Computed values

formula; space group; method; result; measured
defect chalcopyrite CdIn2Te4; I-4; r2SCAN; "density 5.56 g/cm³; energy above competing phases -19 meV/atom; cohesive energy 2.65 eV/atom"; density = 5.9 g/cm³ (defect chalcopyrite)
Ti3PtB4; Pmmm; PBE; "density 7.65 g/cm³; energy above competing phases 34 meV/atom; cohesive energy 6.80 eV/atom; states at Fermi level 0.30 per eV per atom"; -
Mn9Pt8B2; Cmmm; r2SCAN; "density 13.38 g/cm³; energy above competing phases 61 meV/atom; cohesive energy 5.21 eV/atom; states at Fermi level 0.16 per eV per atom"; -
CsCu2Br3; Cmcm; r2SCAN+rVV10; "density 4.96 g/cm³; energy above competing phases 1 meV/atom; cohesive energy 3.18 eV/atom"; -
Rb(HF)F·H2O; Pc; r2SCAN; "density 2.82 g/cm³; energy above competing phases 34 meV/atom; cohesive energy 3.56 eV/atom"; -
TiFe5Si2; R-3m; r2SCAN+rVV10; "density 7.30 g/cm³; energy above competing phases 46 meV/atom; cohesive energy 5.24 eV/atom; states at Fermi level 0.23 per eV per atom"; -
CaSbTe; P4/nmm; r2SCAN; "density 4.56 g/cm³; cohesive energy 3.24 eV/atom; states at Fermi level 0.491 per eV per atom"; -
Cr3SnC; Pm-3m; r2SCAN; "density 7.01 g/cm³; cohesive energy 4.21 eV/atom; states at Fermi level 0.56 per eV per atom"; -
CaLaZn2; Fm-3m; r2SCAN; "density 5.06 g/cm³; energy above competing phases -22 meV/atom; cohesive energy 2.56 eV/atom; states at Fermi level 0.75 per eV per atom"; -
CoRh2Te4; C2/m; PBE; "density 8.48 g/cm³; energy above competing phases 73 meV/atom; cohesive energy 4.02 eV/atom; states at Fermi level 0.58 per eV per atom"; -
AsF5; P63/mmc; r2SCAN+D4; "density 3.32 g/cm³; energy above competing phases -226 meV/atom"; -
Rb2TiBr6; Fm-3m; PBE; "density 3.68 g/cm³; energy above competing phases -22 meV/atom; cohesive energy 3.18 eV/atom"; -